Computed values

DFT (PBEsol) gives Ta3MoO8 (Immm) (at 20 GPa) a mean atomic volume of 10.8 Å^3/atom. DFT (PBEsol) predicts that trigonal HgSe2Te4Zn5 (P3m1) has a mean atomic volume of 27.1 Å^3/atom. HSEsol gives cubic AgO3Ta a calculated band gap of 3.34 eV. PBE+D3(BJ) predicts that trigonal PtS2Se2V (P-3m1) (biaxial ε∥ = +1.6%, (0001) plane) has an a-axis lattice constant of 3.570 Å, a lattice constant c of 20.55 Å, a crystallographic density Dx of 6.853 g cm⁻³, an average nearest-neighbor distance ⟨dNN⟩ of 2.450 Å, a d_min(V–first shell) of 2.427 Å and a distance from vanadium to the furthest atom in its first coordination sphere of 2.521 Å. DFT (PBEsol) predicts that Ti6BSi2 (P-62m) (-0.8% biaxial strain in the (0001) plane) has a lattice strain Δd/d0 of the (0001) planes of 0.660 %. GFN1-xTB (tight binding) predicts that Al6P2As3Sb (Cm) (+0.8% uniaxial strain along [001]) (remark: without LO-TO splitting) has a highest phonon wavenumber at q = 0 (without LO–TO splitting) of 402 cm-1. DFT (PBE) gives monoclinic O3SnZn (C2/m) (+2% [010] uniaxial strain) (remark: doubtful) an orientationally averaged effective hole mass (harmonic average) of 2.886 m_e. hybrid DFT (HSE06) predicts that monoclinic AsIn6P5 (Pm) (+3% equibiaxial strain in (001), other strain components zero) (remark: doubtful: the step to a band edge, which was taken from another method's bands, may not hold here) has a calculated smallest direct gap of 0.829 eV. MACE-MPA-0 (machine-learned potential) gives Si3Ge3N8 (Pm) (-1.5% biaxial strain in the (001) plane) a mean atomic volume of 11.4 Å^3/atom. DFT (PBEsol) predicts that Ga5AlP3As3 (Cm) (+1% uniaxial strain along [100]) has a mean atomic volume of 21.5 Å^3/atom. mBJ predicts that orthorhombic Ba3O9PbTi2 (Amm2) (pressure: 4 GPa) has a conduction-band effective mass of 0.45 m_e. DFT (PBE) gives monoclinic AlB2GaN6Sc2 (Cm) (+1% [100] uniaxial strain) a mean atomic volume of 10.6 Å^3/atom. revPBE gives monoclinic PdSi2Ti (P21/m) (biaxial ε∥ = -0.8%, (100) plane) a density of states within about 0.2 eV of the Fermi energy of 0.343 states/eV per atom. PET-OMat-S (machine-learned potential) gives monoclinic GeSn (C2/m) (+4.5% equibiaxial strain in (010), other strain components zero) a strain energy of 30.42 meV/atom and an average in-plane normal stress (+ tensile, − compressive) of 3.337 GPa. BKS (force field) gives SiO2 (P6222) a structural energy difference relative to the C2221 form of -56.48 meV/atom. hybrid DFT (HSE06) gives tetragonal GeSiSn2 (P-4m2) (pressure: 6 GPa) a calculated smallest direct gap of 0.934 eV.